Relaxed structures from a DFT study of these cases:
- N on O's site with added F near the interface of amorphous HfO2 on amorphous In2O3
- N on O's site near the interface of amorphous HfO2 on amorphous In2O3

They can include metastable forms and reference structures, such as a clean host or a free molecule. Learned potentials proposed many of the starting structures, and made any amorphous part.

A periodic cell (FHf40In52NO157), relaxed in r2SCAN:
251
Lattice="11 0 0 0 11 0 0 0 26.2338" pbc="T T T"
O 10.901 9.483 0.013
O 9.54 7.126 0.236
Hf 7.742 8.132 0.215
O 5.856 9.466 0.242
Hf 5.596 5.482 0.33
O 0.033 4.572 0.415
O 3.912 6.46 0.506
In 9.864 0.239 0.61
O 1.094 0.829 0.561
In 1.83 5.713 0.6
O 7.758 0.858 0.727
O 2.754 3.691 0.985
O 2.822 9.685 1.102
In 5.754 0.346 1.384
In 0.804 2.923 1.444
In 4.338 8.293 1.421
O 3.808 1.28 1.586
O 6.525 7.175 1.623
O 8.696 9.317 1.668
O 9.938 1.981 1.864
In 10.757 8.339 1.926
In 7.967 2.877 2.054
O 5.597 4.607 2.102
O 1.553 7.275 2.077
In 2.153 0.157 2.451
O 6.128 2.025 2.614
In 4.2 3.074 2.713
O 1.08 4.778 2.907
O 8.314 4.756 2.977
O 0.235 10.193 3.098
O 5.647 10.154 3.202
O 1.425 1.968 3.298
In 7.508 9.171 3.336
In 6.556 5.921 3.436
O 4.29 7.497 3.383
In 10.204 5.306 3.65
O 10.053 7.411 3.719
In 2.382 6.443 3.801
In 10.316 1.388 3.883
O 8.279 1.999 4.07
O 3.528 4.515 4.2
O 7.209 7.555 4.492
O 2.739 10.585 4.48
In 6.376 0.97 4.552
O 4.399 2.016 4.643
O 10.451 3.385 4.668
In 1.579 3.63 4.722
In 4.275 9.062 4.826
O 7.92 10.449 4.904
In 0.879 9.643 5.107
O 2.291 8.06 5.25
O 6.507 4.993 5.388
In 8.408 3.541 5.557
O 1.292 5.591 5.623
In 9.029 7.471 5.62
O 10.722 0.472 5.686
In 4.862 3.739 5.816
O 9.353 5.449 5.794
In 3.252 0.894 6.125
O 5.146 10.704 6.146
O 6.748 2.382 6.213
O 10.379 8.893 6.424
O 1.855 2.578 6.492
O 4.689 7.926 6.597
In 8.986 10.531 6.642
In 2.706 6.724 6.956
In 6.117 6.363 7.074
O 4.296 5.223 7.246
O 7.689 7.863 7.157
In 10.786 4.992 7.318
O 4.27 2.358 7.432
O 9.648 3.046 7.385
In 0.357 1.517 7.533
O 1.935 10.892 7.508
In 6.028 1.342 7.839
In 5.712 9.319 7.883
O 7.404 10.739 8.072
O 1.722 5.069 8.193
O 10.124 0.028 8.377
O 10.27 6.727 8.417
O 1.809 7.824 8.447
In 2.965 3.5 8.552
O 7.349 5.14 8.577
In 0.157 9.016 8.56
O 4.703 10.942 8.979
In 8.306 7.139 9.104
O 6.069 7.62 9.071
In 8.671 3.453 9.292
O 1.529 2.053 9.369
In 2.605 0.1 9.56
O 6.648 2.379 9.568
O 10.51 4.343 9.665
In 1.135 6.197 9.836
O 9.398 8.889 9.77
In 8.613 10.843 9.978
In 6.012 4.548 10.117
O 4.072 3.979 10.238
O 1.111 9.943 10.43
O 9.319 1.817 10.629
O 3.726 8.28 10.727
In 5.538 0.857 10.814
O 6.688 10.082 10.889
In 0.328 2.927 10.981
N 2.883 7.066 11.075
In 5.763 8.079 11.133
O 7.814 7.271 11.242
O 3.545 0.911 11.327
O 7.794 4.312 11.271
O 0.108 7.059 11.427
O 1.578 4.641 11.534
O 5.625 5.941 11.713
In 9.502 8.286 11.889
In 1.709 8.566 11.867
In 3.605 5.287 11.985
O 8.986 10.339 12.103
In 8.244 2.637 12.388
O 6.627 1.317 12.504
O 0.94 1.646 12.706
O 10.18 3.681 12.802
In 7.553 5.828 12.813
In 3.046 2.114 12.93
In 0.11 5.524 12.929
In 10.517 0.066 13.235
O 4.386 3.63 13.161
O 5.731 8.806 13.233
In 7.131 10.376 13.198
O 0.171 9.077 13.298
O 9.368 6.808 13.509
F 3.047 8.952 13.587
O 9.222 1.608 13.98
O 7.212 3.73 14.169
O 3.927 6.038 14.185
O 1.509 4.017 14.258
O 3.616 0.975 14.57
Hf 0.109 2.683 14.574
O 6.461 6.282 14.586
O 0.736 6.497 14.691
O 8.719 9.29 14.713
Hf 5.302 4.382 14.824
Hf 4.716 7.987 14.787
In 2.234 10.465 14.99
O 6.898 0.397 15.126
O 0.467 0.559 15.087
Hf 10.405 8.057 15.132
Hf 2.352 5.541 15.507
Hf 7.932 2.282 15.558
O 9.678 3.677 15.622
O 1.22 8.812 15.7
O 3.555 3.899 15.942
O 6.218 8.476 15.975
O 3.954 9.736 15.968
Hf 4.954 0.641 16.164
O 5.891 2.638 16.193
O 9.238 6.544 16.287
O 3.348 7.189 16.343
Hf 7.197 6.86 16.51
Hf 8.097 10.128 16.482
O 9.12 0.905 16.557
O 0.88 2.436 16.585
O 5.734 5.37 16.726
O 10.09 9.483 16.916
Hf 9.414 4.736 17.294
Hf 0.065 0.755 17.385
O 8.038 3.247 17.444
O 1.673 5.07 17.359
Hf 2.256 8.484 17.405
O 6.257 10.763 17.472
O 3.679 1.184 17.587
Hf 2.553 3.14 17.634
O 7.905 8.397 17.775
O 1.601 10.45 17.751
Hf 6.249 3.992 18.009
O 0.631 7.499 18.119
O 7.677 5.621 18.261
O 4.399 3.45 18.535
O 10.598 4.445 18.808
Hf 9.912 8.641 18.811
O 8.48 10.422 18.805
O 1.504 1.667 18.94
O 10.089 1.563 19.027
Hf 6.579 9.693 19.112
O 3.167 9.065 19.177
Hf 2.942 0.166 19.346
O 5.856 7.844 19.333
Hf 1.198 5.829 19.378
O 3.127 6.323 19.52
O 2.137 3.904 19.618
O 9.067 7.208 19.909
O 4.973 10.713 19.906
Hf 0.254 2.921 20.131
O 6.136 4.47 20.076
Hf 7.158 6.41 20.228
O 10.525 9.913 20.222
Hf 8.947 0.61 20.425
Hf 4.107 3.652 20.516
Hf 4.038 7.687 20.489
O 7.213 1.798 20.579
O 0.523 7.42 20.643
O 3.684 1.696 20.762
O 7.203 10.23 21.045
O 0.303 4.909 21.181
O 1.947 10.751 21.188
O 9.597 2.485 21.332
O 8.447 5.128 21.275
Hf 5.644 0.765 21.543
O 5.489 6.678 21.488
Hf 0.871 9.098 21.724
Hf 7.462 3.486 21.826
Hf 9.916 6.528 21.84
O 1.109 2.467 21.983
O 3.215 4.717 21.956
O 7.816 7.583 21.995
O 2.803 8.066 22.026
O 5.385 2.839 22.141
O 9.343 0.117 22.363
O 10.032 8.524 22.625
O 4.268 10.917 22.72
Hf 2.486 1.056 22.816
Hf 8.065 9.556 22.881
Hf 1.336 4.44 23.019
O 6.468 4.789 23.164
O 0.675 6.458 23.198
Hf 10.246 1.787 23.281
Hf 6.497 6.806 23.382
O 6.797 0.317 23.493
O 8.218 2.76 23.496
Hf 4.452 4.397 23.607
O 6.178 8.834 23.623
O 0.828 0.594 23.808
O 3.011 2.817 23.802
O 1.179 9.036 23.811
O 9.24 6.274 23.883
O 4.576 6.438 23.945
O 10.767 3.658 23.999
Hf 2.643 7.307 24
O 2.528 5.223 24.488
Hf 5.051 10.3 24.535
Hf 10.497 7.869 24.679
O 8.604 9.008 24.791
O 3.16 0.431 24.858
O 3.547 8.912 24.899
O 9.38 1.113 25.003
Hf 7.457 1.778 25.11
In 9.438 4.778 25.36
O 6.912 6.548 25.405
O 5.014 3.882 25.49
O 5.512 1.127 25.571
O 1.303 7.361 25.598
Hf 1.812 10.086 25.563
In 3.569 2.243 25.875
O 7.876 3.592 26.179

A periodic cell (FHf40In52NO157, charge -2), relaxed in r2SCAN:
251
Lattice="11 0 0 0 11 0 0 0 26.2338" pbc="T T T"
O 10.914 9.525 0.046
Hf 7.73 8.222 0.21
O 5.879 9.543 0.216
Hf 5.459 5.591 0.258
O 9.525 7.188 0.256
O 10.985 4.623 0.427
In 9.848 0.271 0.594
O 1.1 0.869 0.568
O 3.828 6.604 0.608
O 7.749 0.908 0.724
In 1.76 5.789 0.719
O 2.723 3.75 0.99
O 2.845 9.716 1.134
In 5.747 0.418 1.358
In 0.781 2.949 1.41
O 3.794 1.338 1.578
In 4.421 8.409 1.557
O 6.505 7.381 1.726
O 8.703 9.399 1.666
O 9.93 2.013 1.848
In 7.962 2.92 2.011
O 5.557 4.73 2.044
In 10.711 8.425 1.977
O 1.482 7.355 2.196
In 2.158 0.191 2.459
O 6.112 2.11 2.591
In 4.192 3.169 2.659
O 1.042 4.829 2.875
O 8.259 4.784 2.985
O 5.638 10.159 3.109
O 0.237 10.244 3.153
O 1.396 1.999 3.283
In 7.482 9.136 3.31
In 6.509 5.985 3.438
O 4.289 7.551 3.502
In 10.161 5.355 3.61
O 9.899 7.449 3.699
In 10.3 1.403 3.864
In 2.387 6.521 3.869
O 8.269 2.018 4.03
O 3.499 4.598 4.168
O 2.761 10.568 4.448
In 6.365 0.986 4.49
O 4.334 2.103 4.557
O 7.123 7.601 4.582
O 10.431 3.428 4.653
In 1.572 3.661 4.664
O 7.955 10.454 4.837
In 4.329 9.084 4.982
In 0.927 9.703 5.183
O 6.465 5.026 5.374
O 2.322 8.088 5.395
In 8.353 3.568 5.505
O 1.259 5.618 5.596
O 10.699 0.502 5.677
O 9.29 5.473 5.736
In 8.966 7.5 5.659
In 4.837 3.755 5.777
In 3.242 0.948 6.031
O 5.169 10.851 5.994
O 6.707 2.415 6.151
O 1.817 2.595 6.438
O 10.399 8.868 6.429
In 9.01 10.525 6.598
O 4.755 8.027 6.775
In 2.685 6.696 7.037
In 10.781 4.928 7.148
In 6.081 6.334 7.112
O 4.237 5.225 7.189
O 7.678 7.839 7.281
O 4.247 2.358 7.385
O 9.656 3.027 7.351
O 1.916 10.88 7.367
In 0.339 1.511 7.515
In 5.986 1.253 7.712
O 7.459 10.748 7.978
O 1.635 4.99 8.167
In 5.922 9.199 8.214
O 10.234 6.591 8.34
O 10.168 10.96 8.368
In 2.932 3.477 8.511
O 7.36 4.992 8.514
O 1.788 7.634 8.605
In 0.229 8.983 8.573
O 4.669 10.862 8.822
In 8.331 6.969 9.148
O 6 7.289 9.141
O 1.489 2.045 9.333
In 8.662 3.32 9.266
In 2.619 0.155 9.44
O 6.62 2.235 9.484
O 10.441 4.316 9.738
In 0.833 6.035 9.806
O 9.498 8.755 9.78
In 8.669 10.708 9.972
O 4.044 4.034 10.136
In 6.032 4.389 10.085
O 1.367 9.756 10.246
O 6.644 9.775 10.366
O 9.36 1.707 10.586
In 5.634 0.621 10.697
In 0.3 2.957 11.039
O 3.663 0.955 11.119
O 3.611 7.194 11.104
O 7.805 4.082 11.198
O 7.931 7.076 11.212
In 5.723 7.745 11.171
O 1.586 4.735 11.478
O 0.464 7.17 11.52
O 5.727 5.648 11.788
In 2.151 8.538 11.828
In 3.622 5.203 11.924
In 9.611 8.173 11.919
O 9.004 10.247 12.094
O 6.745 0.975 12.375
In 8.26 2.449 12.379
F 1.726 10.671 12.627
O 0.945 1.906 12.74
O 10.095 3.731 12.804
In 7.678 5.597 12.806
In 3.084 1.836 12.879
In 0.187 5.528 13.046
O 4.319 3.459 13.113
O 6.011 8.585 13.063
In 10.64 0.003 13.241
In 7.25 10.198 13.403
O 9.403 6.653 13.458
O 10.911 8.955 13.484
N 3.211 8.671 13.605
O 9.271 1.524 13.988
O 7.164 3.529 14.085
O 3.89 5.804 14.114
O 1.391 4.138 14.307
O 6.493 6.117 14.512
Hf 4.684 7.712 14.497
O 3.744 0.858 14.568
Hf 0.104 2.682 14.59
In 2.348 10.197 14.705
Hf 5.248 4.23 14.77
O 0.695 6.517 14.872
O 8.541 9.154 14.867
O 0.603 0.568 15.094
O 6.879 0.4 15.184
Hf 10.405 8.074 15.238
Hf 7.913 2.253 15.591
O 9.608 3.667 15.62
Hf 2.345 5.56 15.566
O 1.152 8.898 15.847
O 3.497 3.833 15.937
O 5.989 8.436 15.88
O 5.867 2.646 16.234
Hf 4.848 0.598 16.262
O 9.147 6.537 16.293
O 3.362 7.203 16.268
Hf 7.086 6.909 16.427
O 3.676 9.937 16.479
O 9.132 0.9 16.581
O 0.837 2.494 16.608
Hf 8.057 10.145 16.574
O 5.677 5.368 16.661
O 10.025 9.477 16.987
Hf 9.354 4.761 17.278
Hf 0.089 0.747 17.351
O 1.725 5.106 17.429
Hf 2.377 8.591 17.376
O 7.999 3.258 17.467
O 6.246 10.781 17.53
O 3.633 1.291 17.691
Hf 2.524 3.144 17.661
O 7.754 8.407 17.774
Hf 6.201 4.034 17.978
O 1.402 10.383 18.078
O 7.595 5.653 18.249
O 0.65 7.509 18.167
O 4.352 3.567 18.556
O 10.57 4.488 18.799
Hf 10.007 8.655 18.872
O 8.452 10.402 18.859
O 10.075 1.555 19.028
O 1.471 1.708 18.958
Hf 6.547 9.689 19.152
O 3.148 9.03 19.308
Hf 2.882 0.173 19.377
Hf 1.186 5.869 19.373
O 5.803 7.856 19.444
O 3.146 6.248 19.642
O 2.089 3.916 19.671
O 9.071 7.209 19.895
O 4.938 10.771 19.899
Hf 0.214 2.957 20.112
O 6.127 4.496 20.093
Hf 7.142 6.426 20.204
O 10.473 9.932 20.337
Hf 8.934 0.626 20.425
Hf 4.056 3.728 20.52
O 7.191 1.823 20.593
Hf 4.011 7.66 20.577
O 0.504 7.48 20.688
O 3.646 1.752 20.795
O 7.146 10.268 21.083
O 0.265 4.97 21.205
O 1.93 10.781 21.242
O 9.567 2.529 21.324
O 8.407 5.179 21.322
Hf 5.593 0.816 21.509
O 5.5 6.645 21.589
Hf 7.433 3.514 21.819
Hf 9.886 6.581 21.85
Hf 0.859 9.135 21.783
O 1.07 2.511 22.005
O 3.188 4.77 22.005
O 7.816 7.65 21.978
O 5.36 2.894 22.149
O 2.786 8.046 22.128
O 9.306 0.171 22.384
O 10.021 8.567 22.682
O 4.266 10.953 22.731
Hf 2.473 1.1 22.825
Hf 8.045 9.598 22.889
Hf 1.3 4.494 23.03
Hf 10.237 1.828 23.263
O 6.487 4.774 23.257
O 0.579 6.477 23.285
Hf 6.589 6.791 23.407
O 6.797 0.323 23.54
O 8.209 2.767 23.479
Hf 4.448 4.426 23.612
O 6.192 8.823 23.67
O 0.812 0.619 23.804
O 2.998 2.851 23.826
O 9.1 6.337 23.892
O 1.174 9.049 23.872
O 10.734 3.7 24.016
O 4.646 6.43 24.123
Hf 2.661 7.325 24.088
O 2.514 5.261 24.495
Hf 5.062 10.329 24.535
Hf 10.484 7.907 24.714
O 8.616 9.089 24.821
O 3.15 0.454 24.866
O 3.557 8.946 24.924
O 9.386 1.155 25.005
Hf 7.455 1.796 25.086
In 9.402 4.82 25.342
O 4.956 3.926 25.525
O 6.911 6.599 25.496
O 5.493 1.188 25.56
Hf 1.829 10.105 25.594
O 1.292 7.393 25.658
In 3.538 2.276 25.873
O 7.885 3.602 26.156

A periodic cell (FHf40In52NO157, charge -1, net moment 1 μB), relaxed in r2SCAN:
251
Lattice="11 0 0 0 11 0 0 0 26.2338" pbc="T T T"
O 10.892 9.5 0.023
Hf 7.721 8.166 0.204
O 5.859 9.488 0.242
Hf 5.561 5.504 0.317
O 9.528 7.154 0.255
O -0.001 4.592 0.416
O 3.887 6.488 0.543
In 9.849 0.247 0.611
O 1.083 0.836 0.574
In 1.808 5.724 0.581
O 7.743 0.88 0.738
O 2.727 3.697 0.996
O 2.817 9.671 1.127
In 5.74 0.358 1.38
In 0.775 2.929 1.43
In 4.367 8.314 1.453
O 3.787 1.281 1.589
O 6.504 7.234 1.667
O 8.677 9.341 1.668
O 9.92 1.991 1.871
In 10.713 8.334 1.916
In 7.941 2.866 2.036
O 5.569 4.628 2.095
O 1.49 7.251 2.102
In 2.135 0.15 2.451
O 6.101 2.034 2.628
In 4.184 3.079 2.695
O 1.022 4.753 2.906
O 8.257 4.72 3.029
O 0.205 10.187 3.09
O 5.63 10.136 3.179
O 1.387 1.95 3.294
In 7.485 9.128 3.324
O 4.257 7.477 3.41
In 6.5 5.923 3.456
In 10.158 5.321 3.636
O 9.981 7.435 3.732
In 2.355 6.427 3.799
In 10.293 1.384 3.886
O 8.253 1.956 4.061
O 3.494 4.5 4.187
In 6.347 0.917 4.54
O 7.142 7.552 4.53
O 2.703 10.532 4.473
O 4.35 1.981 4.624
O 10.413 3.384 4.706
In 1.554 3.601 4.686
In 4.246 9.014 4.867
O 7.907 10.397 4.91
In 0.828 9.597 5.073
O 2.25 8.024 5.293
O 6.433 4.967 5.403
In 8.323 3.534 5.503
O 1.239 5.571 5.583
O 10.708 0.454 5.683
O 9.25 5.453 5.713
In 8.955 7.484 5.662
In 4.812 3.679 5.807
In 3.213 0.854 6.096
O 5.125 10.659 6.115
O 6.697 2.345 6.194
O 1.831 2.544 6.45
O 10.367 8.865 6.451
O 4.642 7.869 6.64
In 8.992 10.527 6.643
In 2.635 6.669 6.988
In 10.736 4.931 7.125
In 6.036 6.283 7.141
O 4.19 5.149 7.221
O 7.593 7.846 7.206
O 4.221 2.287 7.443
O 9.616 3.045 7.381
In 0.331 1.528 7.529
O 1.901 10.862 7.5
In 5.996 1.28 7.822
In 5.769 9.25 7.877
O 7.421 10.714 8.056
O 1.585 4.991 8.155
O 10.129 6.568 8.317
O 10.135 0.021 8.383
In 2.94 3.521 8.518
O 7.283 5.094 8.575
O 1.734 7.647 8.555
In 0.281 9.106 8.565
O 4.727 10.834 8.944
In 8.26 7.111 9.13
O 5.963 7.555 9.119
O 1.484 2.091 9.346
In 8.646 3.402 9.292
In 2.648 0.213 9.51
O 6.623 2.318 9.54
O 10.42 4.355 9.786
In 0.758 6.072 9.756
O 9.508 8.811 9.752
In 8.656 10.762 10.006
O 4.016 4.149 10.145
In 6.008 4.434 10.157
O 1.345 9.828 10.302
O 9.341 1.775 10.596
In 5.649 0.724 10.794
O 6.741 9.938 10.813
In 0.319 2.982 11.027
O 3.678 1.128 11.107
O 7.801 4.188 11.238
O 7.87 7.218 11.231
O 3.575 7.349 11.169
In 5.682 7.917 11.172
O 1.589 4.792 11.475
O 0.411 7.183 11.479
O 5.699 5.792 11.779
In 3.606 5.317 11.931
In 9.605 8.241 11.896
In 2.019 8.565 11.874
O 9.082 10.327 12.107
In 8.298 2.545 12.402
O 6.721 1.173 12.484
O 0.942 1.891 12.72
F 1.943 10.715 12.658
O 10.127 3.753 12.813
In 7.647 5.71 12.799
In 3.088 1.931 12.902
In 0.182 5.548 13.012
O 4.348 3.535 13.094
In 10.709 0.056 13.203
O 5.754 8.762 13.155
In 7.227 10.273 13.275
O 9.412 6.717 13.443
O 0.021 8.994 13.405
N 3.109 8.609 13.718
O 9.296 1.566 13.995
O 7.193 3.635 14.132
O 3.913 5.84 14.142
O 1.425 4.134 14.284
O 6.482 6.242 14.515
O 3.784 0.905 14.556
Hf 0.113 2.701 14.594
Hf 4.773 7.693 14.637
Hf 5.259 4.244 14.777
O 0.737 6.547 14.798
O 8.568 9.183 14.781
In 2.363 10.307 14.772
O 0.62 0.596 15.078
O 6.9 0.401 15.164
Hf 10.424 8.101 15.176
Hf 7.932 2.261 15.575
O 9.638 3.681 15.624
Hf 2.348 5.552 15.553
O 1.185 8.896 15.794
O 3.515 3.842 15.933
O 6.06 8.434 15.984
O 5.882 2.646 16.227
Hf 4.893 0.618 16.257
O 9.209 6.535 16.28
O 3.373 7.213 16.262
O 3.727 9.928 16.43
Hf 7.173 6.896 16.476
Hf 8.079 10.145 16.517
O 9.142 0.904 16.568
O 0.85 2.501 16.61
O 5.728 5.37 16.648
O 10.05 9.479 16.923
Hf 9.389 4.75 17.286
Hf 0.088 0.774 17.368
O 1.721 5.11 17.41
Hf 2.367 8.604 17.371
O 8.023 3.254 17.461
O 6.278 10.782 17.512
O 3.655 1.293 17.679
Hf 2.54 3.15 17.668
O 7.857 8.406 17.781
Hf 6.226 4.028 17.976
O 1.444 10.416 18.011
O 7.633 5.65 18.244
O 0.666 7.531 18.154
O 4.371 3.576 18.547
O 10.593 4.486 18.808
Hf 9.97 8.655 18.822
O 8.479 10.419 18.835
O 10.086 1.57 19.034
O 1.485 1.715 18.957
Hf 6.577 9.697 19.137
O 3.161 9.053 19.269
Hf 2.906 0.185 19.37
Hf 1.2 5.876 19.371
O 5.84 7.858 19.393
O 3.157 6.27 19.611
O 2.111 3.925 19.664
O 9.085 7.21 19.898
O 4.962 10.758 19.896
Hf 0.232 2.958 20.128
O 6.152 4.484 20.083
Hf 7.16 6.421 20.21
O 10.486 9.917 20.295
Hf 8.95 0.619 20.428
Hf 4.081 3.724 20.519
Hf 4.033 7.681 20.535
O 7.207 1.813 20.599
O 0.526 7.452 20.683
O 3.673 1.748 20.775
O 7.173 10.257 21.071
O 0.28 4.947 21.206
O 1.935 10.786 21.225
O 9.58 2.515 21.339
O 8.43 5.162 21.306
Hf 5.61 0.808 21.513
O 5.506 6.651 21.531
Hf 0.862 9.129 21.747
Hf 7.451 3.506 21.824
Hf 9.907 6.56 21.842
O 1.087 2.497 22.005
O 3.196 4.751 22.005
O 7.818 7.625 21.985
O 5.373 2.882 22.15
O 2.805 8.072 22.079
O 9.323 0.149 22.385
O 10.027 8.55 22.66
O 4.27 10.952 22.731
Hf 2.472 1.085 22.829
Hf 8.055 9.58 22.885
Hf 1.315 4.471 23.031
O 6.482 4.782 23.227
Hf 10.238 1.812 23.279
O 0.636 6.475 23.251
Hf 6.534 6.801 23.381
O 6.8 0.322 23.537
O 8.21 2.772 23.502
Hf 4.455 4.408 23.618
O 6.179 8.831 23.648
O 0.815 0.616 23.819
O 3.004 2.835 23.828
O 1.177 9.053 23.833
O 9.181 6.307 23.893
O 10.747 3.682 24.015
O 4.598 6.437 24.003
Hf 2.654 7.321 24.027
O 2.506 5.245 24.523
Hf 5.051 10.317 24.529
Hf 10.489 7.886 24.689
O 8.601 9.041 24.809
O 3.147 0.431 24.87
O 3.555 8.922 24.918
O 9.377 1.142 25.02
Hf 7.448 1.779 25.097
In 9.405 4.786 25.344
O 6.906 6.566 25.441
O 4.981 3.894 25.519
O 5.494 1.147 25.582
O 1.304 7.406 25.624
Hf 1.811 10.078 25.578
In 3.547 2.248 25.879
O 7.854 3.606 26.184

A periodic cell (FHf40In52NO157, charge -1, net moment 1 μB), relaxed in r2SCAN:
251
Lattice="11 0 0 0 11 0 0 0 26.2338" pbc="T T T"
Hf 7.711 8.15 0.211
O 5.894 9.483 0.17
Hf 5.499 5.553 0.305
O 9.536 7.153 0.253
O 0.009 4.588 0.364
O 1.068 0.844 0.54
O 3.842 6.549 0.538
In 9.856 0.233 0.662
O 7.745 0.852 0.737
In 1.785 5.74 0.668
O 2.718 3.705 0.973
O 2.817 9.691 1.094
In 5.732 0.35 1.356
In 0.757 2.927 1.384
In 4.378 8.359 1.53
O 3.781 1.29 1.562
O 6.431 7.233 1.617
O 8.647 9.323 1.661
O 9.885 2.027 1.869
In 10.69 8.344 1.906
In 7.908 2.919 2.034
O 5.552 4.623 2.054
O 1.494 7.317 2.11
In 2.115 0.167 2.431
O 6.093 2.012 2.617
In 4.174 3.085 2.679
O 0.983 4.802 2.856
O 8.225 4.826 2.892
O 5.491 10.011 3.04
O 0.145 10.243 2.994
O 1.353 1.982 3.252
In 7.425 9.194 3.319
In 6.432 5.953 3.443
O 4.247 7.428 3.456
In 10.101 5.374 3.587
In 2.323 6.464 3.814
O 10.045 7.507 3.777
In 10.257 1.489 3.899
O 8.216 2.09 4.091
O 3.477 4.509 4.154
O 7.142 7.58 4.484
O 2.615 10.565 4.462
In 6.302 1.014 4.576
O 4.324 1.994 4.625
In 1.555 3.627 4.626
O 10.416 3.473 4.756
In 4.155 9.036 4.854
O 7.792 10.496 4.887
In 0.702 9.593 4.977
O 2.167 8.08 5.291
O 6.366 4.994 5.393
In 8.248 3.598 5.569
O 9.164 5.51 5.621
O 1.262 5.605 5.553
O 10.651 0.493 5.66
In 8.907 7.539 5.678
In 4.737 3.709 5.818
In 3.148 0.864 6.109
O 5.033 10.662 6.118
O 6.644 2.387 6.256
O 1.803 2.568 6.4
O 10.287 8.947 6.468
O 4.535 7.888 6.648
In 8.906 10.608 6.629
In 10.721 4.954 6.934
In 2.568 6.764 7.01
In 5.957 6.324 7.117
O 4.114 5.184 7.243
O 7.477 7.907 7.18
O 9.588 3.146 7.421
In 0.289 1.619 7.501
O 4.153 2.315 7.476
O 1.834 10.917 7.605
In 5.661 9.34 7.823
In 5.953 1.384 7.93
O 1.492 5.041 8.128
O 7.348 10.768 8.112
O 9.961 6.471 8.218
O 10.054 0.156 8.366
In 2.931 3.646 8.529
In 0.291 9.339 8.514
O 7.205 5.184 8.616
O 1.612 7.745 8.598
In 8.171 7.2 9.089
O 5.86 7.691 9.124
O 4.692 10.923 9.07
O 1.46 2.204 9.335
In 8.645 3.55 9.322
In 2.63 0.38 9.586
O 6.588 2.418 9.644
In 0.559 6.121 9.628
O 9.467 8.874 9.689
In 8.604 10.861 9.97
O 10.35 4.447 10.062
O 3.971 4.238 10.198
In 5.967 4.505 10.207
O 1.18 10.099 10.402
O 9.315 1.865 10.626
In 5.569 0.866 10.918
In 0.357 2.937 11.044
In 5.536 8.024 11.117
O 6.647 10.053 11.111
O 7.758 7.349 11.233
O 3.588 1.242 11.285
O 7.77 4.35 11.33
O 3.36 7.396 11.298
O 0.271 7.142 11.39
O 1.598 4.729 11.59
In 1.796 8.598 11.672
O 5.611 5.929 11.778
In 9.53 8.279 11.814
In 3.559 5.394 11.999
O 9.1 10.364 12.043
In 8.325 2.692 12.413
O 6.689 1.417 12.569
O 0.981 1.66 12.698
In 7.528 5.885 12.815
O 10.226 3.673 12.91
In 0.099 5.54 12.883
In 3.064 2.197 13.049
F 2.599 10.054 12.999
In 10.7 0.031 13.124
N 4.938 8.574 13.116
O 4.462 3.678 13.156
In 7.354 10.547 13.234
O 0.105 8.977 13.264
O 9.388 6.785 13.431
O 5.606 9.469 13.87
O 9.253 1.542 13.976
O 7.261 3.788 14.258
O 1.631 3.864 14.273
O 3.894 5.989 14.258
Hf 0.134 2.622 14.595
O 6.459 6.397 14.614
O 3.687 1.05 14.684
O 0.736 6.405 14.688
Hf 5.319 4.381 14.836
O 8.678 9.221 14.769
In 2.279 10.512 15.009
O 0.481 0.524 15.066
Hf 4.703 7.859 15.105
Hf 10.457 8.049 15.08
O 6.982 0.429 15.2
Hf 2.332 5.434 15.519
Hf 7.979 2.288 15.574
O 1.296 8.764 15.618
O 9.749 3.634 15.666
O 3.612 3.864 15.99
O 3.87 9.648 16.056
Hf 5.02 0.653 16.19
O 5.93 2.612 16.239
O 9.326 6.509 16.277
O 6.179 8.388 16.283
O 3.328 7.072 16.46
Hf 8.172 10.142 16.531
O 9.179 0.912 16.584
O 0.944 2.37 16.602
Hf 7.299 6.832 16.554
O 5.795 5.364 16.734
O 10.174 9.498 16.925
Hf 9.481 4.715 17.313
Hf 0.094 0.725 17.415
O 1.663 4.992 17.377
Hf 2.268 8.492 17.402
O 8.084 3.24 17.464
O 6.304 10.738 17.498
O 3.739 1.146 17.633
Hf 2.599 3.083 17.668
O 8.03 8.365 17.818
O 1.63 10.428 17.77
Hf 6.292 3.98 18.02
O 0.667 7.463 18.121
O 7.737 5.605 18.278
O 4.446 3.432 18.553
O 10.627 4.416 18.849
Hf 9.971 8.606 18.821
O 8.52 10.414 18.808
O 10.127 1.544 19.047
O 1.542 1.626 18.971
Hf 6.622 9.649 19.117
O 3.183 9.011 19.192
Hf 2.982 0.122 19.369
Hf 1.244 5.795 19.393
O 5.902 7.803 19.367
O 2.175 3.864 19.634
O 3.178 6.259 19.567
O 9.119 7.177 19.931
O 5.005 10.649 19.924
O 6.182 4.452 20.087
Hf 0.291 2.891 20.153
O 10.559 9.891 20.236
Hf 7.197 6.386 20.254
Hf 8.977 0.588 20.435
Hf 4.148 3.631 20.53
Hf 4.075 7.647 20.518
O 7.241 1.775 20.58
O 0.567 7.397 20.649
O 3.728 1.666 20.756
O 7.242 10.207 21.035
O 0.351 4.887 21.193
O 1.981 10.717 21.203
O 9.626 2.458 21.346
O 8.488 5.097 21.295
Hf 5.674 0.734 21.546
O 5.517 6.635 21.525
Hf 0.902 9.069 21.739
Hf 7.494 3.457 21.832
Hf 9.95 6.503 21.85
O 1.141 2.438 21.994
O 3.246 4.692 21.964
O 7.84 7.561 21.989
O 5.416 2.815 22.146
O 2.834 8.02 22.052
O 9.364 0.091 22.371
O 10.052 8.502 22.628
O 4.285 10.902 22.713
Hf 2.513 1.033 22.825
Hf 8.079 9.532 22.875
Hf 1.362 4.417 23.033
O 6.504 4.758 23.178
O 0.667 6.426 23.223
Hf 10.265 1.75 23.3
Hf 6.559 6.774 23.41
O 6.813 0.287 23.474
O 8.244 2.725 23.498
Hf 4.481 4.383 23.614
O 6.182 8.803 23.594
O 0.85 0.557 23.809
O 3.026 2.805 23.802
O 1.194 9.003 23.816
O 9.206 6.267 23.881
O 10.779 3.629 23.99
O 4.635 6.409 24.028
Hf 2.665 7.286 24.039
O 2.557 5.211 24.476
Hf 5.063 10.273 24.532
Hf 10.497 7.859 24.694
O 8.59 8.98 24.778
O 3.17 0.42 24.854
O 3.553 8.91 24.887
O 9.396 1.072 25.017
Hf 7.472 1.744 25.111
In 9.41 4.745 25.32
O 6.937 6.517 25.438
O 5.512 1.131 25.544
O 4.995 3.893 25.509
O 1.299 7.347 25.607
Hf 1.81 10.08 25.558
In 3.56 2.249 25.868
O 7.886 3.541 26.144
O 10.89 9.49 26.214
